DFT results

gas-phase oxidative addition Ru(acac)2(CO) + HI → RuH(acac)2I(CO), acac: acetylacetonate
functional: ωB97X-D3(BJ)
Hirshfeld charge on the Ru in the first reactant: 0.49 e
I-H distance (reacting bond in the second reactant): 1.61 Å
I-H Mayer bond order (reacting bond in the second reactant): 0.99
Hirshfeld charge on the I in the second reactant: -0.06 e

the gas-phase oxidative addition Ru(Me-amd)2(CO) + CH3CH2I → Ru(Me-amd)2(C2H5)I(CO), Me-amd: N,N'-dimethylacetamidinate
functional: ωB97X-D3(BJ)
Hirshfeld charge on the Ru in the first reactant: 0.47 e
C-I distance (reacting bond in the second reactant): 2.13 Å
C-I Mayer bond order (reacting bond in the second reactant): 1.03
Hirshfeld charge on the C at the reaction site in the second reactant: -0.08 e